Simulation summary

| formula | symmetry | system | theory | result |
|---|---|---|---|---|
| orthorhombic Rh5W | Amm2, no. 38 | neutral Rh vacancy (V_Rh) (site 2 of 5), supercell of 36 atoms | r2SCAN meta-GGA | density of states within about 0.4 eV of the Fermi level 1.010 states/eV per atom |
| rhombohedral ordered Sn0.25Ge0.75 | R-3, no. 148 | (11-20) slab, film 5.2 angstroms in thickness | HSE06 hybrid DFT | computed band gap 0.00 eV |
| tetragonal ZrYAs | P4/nmm, no. 129 | - | DFT (PBEsol) | lowest optical phonon at the zone centre (negative if imaginary) 114.4 cm⁻¹ |
| tetragonal ordered Zr0.75Ti0.25N | I4/mmm, no. 139 | substitutional C impurity at the N site (C_N) (next to 1 Ti and 5 Zr), 1 out of 16 | HSE06 hybrid DFT | density of states within about 0.4 eV of the Fermi level 0.298 states/eV per atom |